Calculated properties

1. MgNi$_2$ [Fd-3m]: r2SCAN electronic density of states near the Fermi level (within about 0.4 eV) 0.859 states/eV per atom
2. 1T-PtSe2 [P-3m1]: LDA electronic density of states near the Fermi level (within about 0.4 eV) 0.259 states/eV per atom
3. In$_3$Se$_2$ [Fdd2], point defect In$_{Se}^{0}$, 30 atoms/cell: HSE06 electronic density of states near the Fermi level (within about 0.4 eV) 0.227 states/eV per atom
4. MoMnGaN [P-3m1], point defect Mn$_{Ga}^{0}$, 32 atoms/cell: AM05 electronic density of states near the Fermi level (within about 0.4 eV) 0.664 states/eV per atom, DOS spin polarization near E$_F$ -20.15 %, net spin magnetization integrated over the cell 17.47 μ_B, maximum spin magnetic moment on a single atom 3.180 μ_B
5. Fe$_6$CoSi [P4/mmm]: LDA electronic density of states near the Fermi level (within about 0.4 eV) 0.944 states/eV per atom, DOS spin polarization near E$_F$ -14.32 %, maximum spin magnetic moment on a single atom 2.321 μ_B
6. B11 TiAg [P4/nmm], Cd substituting for Ag, 1 in 16: r2SCAN electronic density of states near the Fermi level (within about 0.4 eV) 0.548 states/eV per atom
7. PtAu$_4$Ag [Cmmm], point defect V$_{Pt}^{0}$, 36 atoms/cell: PBEsol electronic density of states near the Fermi level (within about 0.4 eV) 0.315 states/eV per atom
8. Ta2WVS8 [Pmm2], P substituting for S (next to 1 Ta and 2 V), 1 in 16: v2-sregTM electronic density of states near the Fermi level (within about 0.4 eV) 0.445 states/eV per atom, DOS spin polarization near E$_F$ 1.29 %, net spin magnetization integrated over the cell 2.878 μ_B, maximum spin magnetic moment on a single atom 1.003 μ_B
9. MnGaGe [P4/nmm], Ni substituting for Ge, 1 in 8: HSE06 electronic density of states near the Fermi level (within about 0.4 eV) 0.314 states/eV per atom, DOS spin polarization near E$_F$ -24.75 %, net spin magnetization integrated over the cell 26.55 μ_B, maximum spin magnetic moment on a single atom 3.551 μ_B
10. MoReS$_2$Te$_2$ [Imm2]: PBEsol electronic density of states near the Fermi level (within about 0.4 eV) 0.426 states/eV per atom
11. NbAu$_2$ [I4/mmm], point defect W$_{Nb}$, 1/9 substitution: LDA electronic density of states near the Fermi level (within about 0.4 eV) 0.676 states/eV per atom
12. La$_2$Rh$_4$GaAs$_3$ [C222], point defect Ni$_{Rh}$ (site 2 of 3), 1/12 substitution: PBEsol electronic density of states near the Fermi level (within about 0.4 eV) 0.640 states/eV per atom
13. VPd$_8$ [I4/mmm]: r2SCAN+SOC electronic density of states near the Fermi level (within about 0.4 eV) 0.996 states/eV per atom
14. TiRh$_2$Ni [P4/mmm]: PBEsol electronic density of states near the Fermi level (within about 0.4 eV) 0.913 states/eV per atom
15. YPt$_2$Ni$_3$ [P6/mmm], point defect Ni$_{Pt}^{0}$, 36 atoms/cell: PBEsol electronic density of states near the Fermi level (within about 0.4 eV) 1.083 states/eV per atom, DOS spin polarization near E$_F$ -12.99 %, maximum spin magnetic moment on a single atom 0.261 μ_B
16. HfIrIn [P-62m], point defect V$_{Hf}^{0}$, 27 atoms/cell: BEEF-vdW electronic density of states near the Fermi level (within about 0.4 eV) 0.591 states/eV per atom
17. CoPtAl$_6$ [Cm]: r2SCAN electronic density of states near the Fermi level (within about 0.4 eV) 0.424 states/eV per atom, DOS spin polarization near E$_F$ -14.39 %, maximum spin magnetic moment on a single atom 1.605 μ_B
18. Nb2CuCS2 [P3m1], neutral Cu-on-Nb antisite (3-fold site), 24-atom cell: LDA electronic density of states near the Fermi level (within about 0.4 eV) 0.307 states/eV per atom
19. Ti4CuSi4 [C2/m], neutral Si vacancy (9-fold site), 27-atom cell: PBEsol electronic density of states near the Fermi level (within about 0.4 eV) 0.650 states/eV per atom
20. L12 Pt3Sn [Pm-3m], Au substituting for Sn, 1 in 8: r2SCAN+SOC electronic density of states near the Fermi level (within about 0.4 eV) 0.459 states/eV per atom
21. V2Mo2Al3 [R-3m]: LDA electronic density of states near the Fermi level (within about 0.4 eV) 0.644 states/eV per atom
22. HfCoNiIn [F-43m]: PBEsol electronic density of states near the Fermi level (within about 0.4 eV) 0.814 states/eV per atom, DOS spin polarization near E$_F$ -6.01 %, maximum spin magnetic moment on a single atom 0.307 μ_B
23. Sc$_{14}$Hf$_{14}$Ir$_{19}$Pd$_2$ [P1], widely separated impurity pair: OFR2 electronic density of states near the Fermi level (within about 0.4 eV) 0.408 states/eV per atom
24. Ti$_2$AlN MAX phase, point defect Ag$_{Al}$, Ag doping level: 12.5%: r2SCAN+SOC electronic density of states near the Fermi level (within about 0.4 eV) 0.442 states/eV per atom